Simulation summary

RPBE at r2SCAN's lattice gives the Y_Al-B_Al complex in 2H-aluminum nitride (charge state -1, Cs symmetry) a bond length B-N (the shortest at the defect) of 1.518 Å.